Computed values

Crystal	Symmetry	System	Method	Result
Rh3Ni3Ag2Al8	P4/mmm	on the lattice of Rh3Ni3Cu2Al8	DFT (r2SCAN)	density of states within about 0.4 eV of the Fermi level 0.374 states/eV per atom; shear modulus (Hill average) 79.03 GPa; Young's modulus (Hill average) 211.6 GPa; elastic constant C11 361.5 GPa; elastic constant C12 100.1 GPa; elastic constant C13 191.7 GPa
NbWSe5 (niobium tungsten selenide)	P2_1/m, no. 11	under biaxial strain of +1.6% in the (100) plane	GFN1-xTB (tight binding)	density of states within about 0.4 eV of the Fermi level 0.463 states/eV per atom; energy relative to the unstrained cell 4.281 meV/atom; mean in-plane stress, positive in tension 2.169 GPa
NiSiP2	Ima2, no. 46	-	SG4	density of states within about 0.4 eV of the Fermi level 0.465 states/eV per atom
Pd6PtGe4 (palladium platinum germanide)	P3m1, no. 156	with the lattice vectors of Ni6PtGe4	DFT-PBEsol	density of states within about 0.4 eV of the Fermi level 0.343 states/eV per atom
In4HgTe3 (indium mercury telluride)	Cmmm, no. 65	-	DFT (LDA)	density of states within about 0.4 eV of the Fermi level 0.412 states/eV per atom
Tl-In-Zn-Bi compound TlInZn2Bi2	Cm, no. 8	-	mBEEF	density of states within about 0.4 eV of the Fermi level 0.396 states/eV per atom
Cr-Rh-Pt-Pd compound CrRhPtPd	P4mm, no. 99	under biaxial strain of +3% in the (100) plane	DFT-PBEsol	density of states within about 0.4 eV of the Fermi level 1.041 states/eV per atom; largest spin moment on one atom 1.851 μB; energy relative to the unstrained cell 35.63 meV/atom; mean in-plane stress, positive in tension 12.90 GPa
Ir-Co-Pt compound IrCo6Pt5	Cmmm, no. 65	-	DFT (r2SCAN)	density of states within about 0.4 eV of the Fermi level 0.836 states/eV per atom; spin polarisation near the Fermi level -57.42 %; largest spin moment on one atom 2.191 μB